Computed values

Te$_{2}$Se in No. 186, optimized starting from the Cmc2_1 phase; HSE06+D3(BJ); calculated band gap 0.8 eV
LaYSn$_{2}$Sb$_{2}$O$_{12}$ in No. 157; r²SCAN0; calculated band gap 4.6 eV
BaSrMg5Cd5 in Pmmm; BEEF-vdW; calculated band gap 0.0 eV
HfSn$_{2}$PtSe$_{8}$ in No. 156; mBEEF; calculated band gap 0.4 eV
HfWO$_{5}$ in No. 6; HSE06@PBE; calculated band gap 3.2 eV
C$_{7}$H$_{8}$P$_{2}$O$_{2}$ in No. 2; DSH; calculated band gap 2.5 eV
C$_{12}$H$_{14}$MnN$_{4}$O$_{14}$ in No. 2, under 1.5 GPa pressure; rVV10; calculated band gap 0.0 eV
MoAu$_{4}$ in No. 12, (010)-plane biaxial strain: -1%; r2SCAN; calculated band gap 0.0 eV
ZrTe in F-43m; HSE06; calculated band gap 0.0 eV
TiGeSe in P4/nmm, -0.5% uniaxial strain along [100]; HSE06; calculated band gap 0.0 eV
Pd3SeS5 in R3, +2% biaxial strain in the (0001) plane, other dimensions held; HSE06+D3(BJ); calculated band gap 0.0 eV
SrCu$_{4}$P$_{3}$ in No. 123; HSEsol; calculated band gap 0.0 eV
PdPt3In4 in Im-3m, +0.75% uniaxial strain along [110]; BLYP; calculated band gap 0.0 eV
Fe$_{3}$Cu$_{5}$ in No. 10, under 8 GPa pressure; HSE06; calculated band gap 0.0 eV
C6H6BFO2 in P21/c; BLYP+D3(BJ); calculated band gap 3.9 eV
RhCu$_{3}$Al$_{3}$ in No. 160; HSE06; calculated band gap 0.0 eV
La$_{4}$Ni$_{3}$PtO$_{10}$ in No. 2, (001)-plane biaxial strain: -1%; HSEsol; calculated band gap 2.7 eV
La6GdSe8 in Fm-3m; HSE06; calculated band gap 0.0 eV
IrPt2Cu3 in Pmmm, on the lattice of CoPt2Cu3; HSE12s; calculated band gap 0.0 eV
GdCuSTe in No. 166, -1% strain applied along the [0001] axis; HSE06; calculated band gap 1.7 eV
SrMgPd4Sn2 in R-3m; OFR2; calculated band gap 0.0 eV
Bi$_{2}$Se$_{3}$ in No. 159, (10$\bar{1}$0)-plane biaxial strain: +2%; revM06; calculated band gap 2.7 eV; vs measured: unstrained Bi2Se3 (phase not stated): band gap 0.3 eV (bulk, approximate)
Mn5Fe2Ni3 in P4/mmm; WC; calculated band gap 0.0 eV
Ti5S6Te4 in P3m1; TASK; calculated band gap 0.0 eV